First-principles data

With r2SCAN+U, we obtain for Mg3Cr4(PO4)6 (P-1) a conduction-band density-of-states effective mass of 6.6 m0, an effective density of states at the conduction band edge at 300 K of 4.3e+20 cm^-3, an energy separation to the next conduction band of the same spin of 0.00 eV, an effective mass (holes) of 7.5 m0, a valence-band density-of-states effective mass of 9.0 m0 and an effective density of states in the valence band at 300 K of 6.8e+20 cm^-3. Calculations on tetragonal samarium oxide chloride (SmOCl) (P4/nmm) with DFT-r2SCAN yield a conduction-band density-of-states effective mass of 0.52 m0, an effective density of states at the conduction band edge at 300 K of 9.5e+18 cm^-3, an E_CB2 − E_CB1 of 0.36 eV, an effective mass (holes) of 2.0 m0, a valence-band density-of-states effective mass of 7.9 m0 and an effective density of states in the valence band at 300 K of 5.5e+20 cm^-3. With r2SCAN+rVV10, we obtain for monoclinic Na3PmTb2Te6 (C2/m) a conduction-band density-of-states effective mass of 1.2 m0, an effective density of states at the conduction band edge at 300 K of 3.3e+19 cm^-3, an E_CB2 − E_CB1 of 0.32 eV, an effective mass (holes) of 0.53 m0, a valence-band density-of-states effective mass of 1.1 m0 and an effective density of states in the valence band at 300 K of 2.7e+19 cm^-3. Calculations on Cd3SnCl8 (R-3m) with r2SCAN+rVV10 yield a conduction-band density-of-states effective mass of 0.46 m0, an effective density of states at the conduction band edge at 300 K of 7.9e+18 cm^-3, an E_CB2 − E_CB1 of 0.76 eV, an effective mass (holes) of 2.4 m0, a valence-band density-of-states effective mass of 8.8 m0 and an effective density of states in the valence band at 300 K of 6.5e+20 cm^-3. Calculations on monoclinic Rb3Pr2PmO6 (C2/m) with DFT-r2SCAN yield a conduction-band density-of-states effective mass of 1.4 m0, an effective density of states at the conduction band edge at 300 K of 3.9e+19 cm^-3, an E_CB2 − E_CB1 of 0.72 eV, an effective mass (holes) of 3.4 m0, a valence-band density-of-states effective mass of 11 m0 and an effective density of states in the valence band at 300 K of 9.7e+20 cm^-3. Calculations on BiCuNpO6 (P-31c) with DFT-r2SCAN yield a conduction-band density-of-states effective mass of 9.0 m0, an effective density of states at the conduction band edge at 300 K of 6.8e+20 cm^-3, an energy separation to the next conduction band of the same spin of 0.00 eV, an effective mass (holes) of 1.4 m0, a valence-band density-of-states effective mass of 2.0 m0 and an effective density of states in the valence band at 300 K of 6.9e+19 cm^-3. With DFT-r2SCAN, we obtain for trigonal CaTiIrO6 (P-31c) a conduction-band density-of-states effective mass of 5.9 m0, an effective density of states at the conduction band edge at 300 K of 3.6e+20 cm^-3, an energy separation to the next conduction band of the same spin of 0.00 eV, an effective mass (holes) of 7.9 m0, a valence-band density-of-states effective mass of 9.6 m0 and an effective density of states in the valence band at 300 K of 7.4e+20 cm^-3. With r2SCAN+rVV10, we obtain for orthorhombic CsAgH2I4 (I222) a conduction-band density-of-states effective mass of 0.38 m0, an effective density of states at the conduction band edge at 300 K of 5.8e+18 cm^-3, an E_CB2 − E_CB1 of 0.72 eV, an effective mass (holes) of 1.4 m0, a valence-band density-of-states effective mass of 5.7 m0 and an effective density of states in the valence band at 300 K of 3.4e+20 cm^-3. With DFT-r2SCAN, we obtain for Cs2Si(OH)6 (R-3) a conduction-band density-of-states effective mass of 0.46 m0, an effective density of states at the conduction band edge at 300 K of 7.8e+18 cm^-3, an E_CB2 − E_CB1 of 1.90 eV, an effective mass (holes) of 16 m0, a valence-band density-of-states effective mass of 28 m0 and an effective density of states in the valence band at 300 K of 3.8e+21 cm^-3. With r2SCAN+rVV10, we obtain for C16H11NOS (Cc) a conduction-band density-of-states effective mass of 9.6 m0, an effective density of states at the conduction band edge at 300 K of 7.5e+20 cm^-3, an E_CB2 − E_CB1 of 0.00 eV, an effective mass (holes) of 11 m0, a valence-band density-of-states effective mass of 10 m0 and an effective density of states in the valence band at 300 K of 8.5e+20 cm^-3. Calculations on orthorhombic Ba2YCr3O7 (Pmmm) with r2SCAN+U yield a conduction-band density-of-states effective mass of 3.9 m0, an effective density of states at the conduction band edge at 300 K of 1.9e+20 cm^-3, an energy separation to the next conduction band of the same spin of 0.23 eV, an effective mass (holes) of 1.1 m0, a valence-band density-of-states effective mass of 1.4 m0 and an effective density of states in the valence band at 300 K of 4.3e+19 cm^-3. Calculations on monoclinic K4Ti4OI12 (Cm) with r2SCAN+U+rVV10 yield a conduction-band density-of-states effective mass of 7.5 m0, an effective density of states at the conduction band edge at 300 K of 5.2e+20 cm^-3, an energy separation to the next conduction band of the same spin of 0.03 eV, an effective mass (holes) of 6.6 m0, a valence-band density-of-states effective mass of 4.3 m0 and an effective density of states in the valence band at 300 K of 2.2e+20 cm^-3.